First-principles data

pristine (0001) facet of α-phase Al₂O₃, Co atom (bonded to 5 C and Co) of intact adsorbed dicobalt hexacarbonyl tert-butylacetylene, coverage = 0.73/nm2 / r2SCAN+rVV10 (remark: a bond of the surface opens) / d_min(Co–C) 1.72 Å / maximum Co–C bond length 2.05 Å / r(Co-Co) 2.48 Å / height above the topmost non-hydrogen atom of the adsorbate-free surface 3.3 Å